r2SCAN run on Ca2FeReO6 (space group P21/c) finished: theoretical density = 6.07 g/cc, energy above the lowest-energy combination of other phases = 42 meV atom⁻¹, cohesive energy E_c = 5.72 eV/atom
r2SCAN run on GdCo2S (space group P4mm) finished: E_f = -0.57 eV/atom
PBE run on lithium aluminum disulfide (space group Ibam, No. 72) finished: volume = 23.4 Å³/atom
r²SCAN+rVV10 run on rhombohedral perovskite cesium germanium chloride finished: E_f = -1.60 eV/atom
r2SCAN run on NaAg4GaO4 (space group C2221, No. 20) finished: energy above the lowest-energy combination of other phases = 23 meV atom⁻¹
r²SCAN+U run on SrCrAcO4 (space group I4mm, No. 107) finished: E_f = -3.16 eV/atom
r²SCAN+U run on Rb13Fe4O17 (space group P1) finished: volume = 20.5 Å³/atom
r2SCAN run on NaB2H7 (space group P21212, No. 18) finished: E_f = -0.23 eV/atom
r2SCAN run on Li7Sn (space group Fm-3m, No. 225) finished: E_f = -0.17 eV/atom
r²SCAN+rVV10 run on Rb2PaTaSe6 (space group Fm-3m) finished: theoretical density = 5.95 g/cc, energy above the lowest-energy combination of other phases = 82 meV atom⁻¹, cohesive energy E_c = 4.55 eV/atom
PBE run on YRuB3 (space group Cmcm), no spin finished: volume = 11.3 Å³/atom
LDA run on VCo5Pt2 (space group Amm2), compare: mixture finished: LDA equilibrium volume = 11.43 Å³/atom, E_f (LDA) = -0.201 eV/atom, maximum local magnetic moment (LDA) = 1.64 μB
r2SCAN run on Th2Mo3Si4 (space group P21/c, No. 14) finished: net magnetic moment μ = 0.00 μB/atom
r2SCAN run on Si2As2H (space group Pbam, No. 55) finished: theoretical density = 3.22 g/cc, energy above the lowest-energy combination of other phases = 58 meV atom⁻¹, cohesive energy E_c = 3.52 eV/atom
HSE06 run on silver bismuth telluride (space group P4/mmm, No. 123) finished: calculated E_gap = 0.00 eV; vs lab value: AgBiTe2 (rocksalt (B1), Fm-3m): band gap = 0.3 eV
r2SCAN run on TiNbCu (space group P4/nmm) finished: net magnetic moment μ = 0.00 μB/atom
r2SCAN run on GdAlC (space group Cmcm, No. 63) finished: K_0 = 101 GPa
HSE06 run on MgIn2SiP4 (space group Pmn21, No. 31) finished: calculated E_gap = 2.39 eV
G0W0 from r²SCAN run on Na3TaTe4 (space group P-43m, No. 215) finished: calculated minimum direct gap minus fundamental gap from G0W0, excluding exciton binding = 0.20 eV
PBE run on Cs3AlBi2 (space group Ibam, No. 72) finished: net magnetic moment μ = 0.00 μB/atom
r²SCAN+U run on Rb2LiCoF6 (space group P63mc) (remark: the magnetic order is undecided) finished: highest magnetic moment on any atom = 3.13 μB, saturation magnetization = 0.00 T, min(E_non-FM) − E_FM = 0.0 meV per magnetic atom
r2SCAN run on MnNi2Pd (space group P4/mmm, No. 123) finished: E_f = -0.21 eV/atom
r2SCAN run on NaLa2TaO6 (space group P21/c) finished: theoretical density = 6.91 g/cc, energy above the lowest-energy combination of other phases = -6 meV atom⁻¹, cohesive energy E_c = 6.75 eV/atom
r²SCAN+U run on NaNiInF6 (space group P321) finished: volume = 13.2 Å³/atom
PBE run on Hf3Ta2Si3 (space group P63/mcm, No. 193) finished: volume = 17.5 Å³/atom
r2SCAN run on TlBi2 (space group P63/mmc, No. 194) finished: volume = 35.2 Å³/atom
r2SCAN run on ThOs2B2 (space group Fddd, No. 70), no spin finished: calculated E_gap = 0.00 eV
r²SCANh run on Cs2PbF6 (space group Fm-3m, No. 225) finished: volume = 21.9 Å³/atom
HSE06 run on CsLu5Se8 (space group C2/m) finished: calculated E_gap = 2.07 eV
r2SCAN run on La6Mg7Ag5 (space group P-62m) finished: theoretical density = 5.31 g/cc, energy above the lowest-energy combination of other phases = 18 meV atom⁻¹, cohesive energy E_c = 3.00 eV/atom, total DOS at the Fermi energy = 1.00 per eV per atom
r2SCAN run on Ba5PtTl2 (space group Fmmm, No. 69) finished: theoretical density = 6.50 g/cc, energy above the lowest-energy combination of other phases = 33 meV atom⁻¹, cohesive energy E_c = 3.02 eV/atom, total DOS at the Fermi energy = 0.96 per eV per atom
r2SCAN run on LaAu2Sb (space group P63/mmc, No. 194) finished: volume = 24.3 Å³/atom